rhombohedral Sr₂Au₃Ge (R3̄m), ε_biax = +1.5% in the (0001) plane, all other strains zero
functional: r2SCAN
lowest ω_opt(Γ) (< 0 if imaginary): 27.65 cm-1

orthorhombic V₅Fe (Cmmm)
functional: TPSS
electronic DOS in a window of about ±0.2 eV centered on the Fermi energy: 0.962 states/eV per atom

hexagonal RbCuTe (P6₃/mmc)
functional: PET-OMat-S+D3(BJ) (machine-learned potential)
lowest ω_opt(Γ) (< 0 if imaginary): 42.67 cm-1
direction-averaged lattice contribution to the thermal conductivity at 300 K: 2.512 W/mK
κ_lat ⊥ c at 300 K: 3.129 W/mK
c-axis phonon thermal conductivity κph at T = 300 K: 1.278 W/mK
mean phonon thermal conductivity κph at 300 K, excluding phonon-isotope scattering: 2.541 W/mK

Na2ScO6I (R-3)
functional: SOGGA
K0: 127 GPa

orthorhombic Cs₂ThBr₂Cl₃I (Fmm2)
functional: PBEsol
volume per atom: 38.3 Å³ per atom

trigonal Cu₂Pt₃ (P3̄m1)
functional: MACE-MPA-0 (machine-learned potential)
volume per atom: 15.4 Å³ per atom

hexagonal SrMg₂Ag₃ (P6/mmm)
functional: HSE06
remark: doubtful: it includes the strain energy of another functional's geometry
ΔHf: -0.20 eV/atom

tetragonal YAuCuSi₂ (I4̄m2)
functional: PBEsol
K0: 130 GPa